DFT results

Within r2SCAN, a neutral Al vacancy (next to 5 Ag and 7 Al) in Ag3Al5 [P2/m] (32-atom cell) is found to have a mean outward relaxation of the nearest neighbours around the defect of -0.022 Å and a maximum host-atom displacement of 0.088 Å.
Within r2SCAN, V_{Rh}^0 in half-Heusler ThRhSb (24-atom supercell) is found to have a mean outward relaxation of the nearest neighbours around the defect of -0.021 Å and a maximum host-atom displacement of 0.093 Å.
V_{Mn}^0 (site 2 of 5) in TaMn3 [P3m1, #156] (36-atom supercell) was studied in r2SCAN (remark: not the ground state; doubtful), where its mean outward relaxation of the nearest neighbours around the defect equals -0.092 Å and its maximum host-atom displacement equals 0.125 Å.
Within r2SCAN, V_{Sc}^0 (site 2 of 2) in YSc4AlN6 [P2/m, #10] (24-atom supercell) is found to have a mean outward relaxation of the nearest neighbours around the defect of 0.201 Å and a maximum host-atom displacement of 0.387 Å.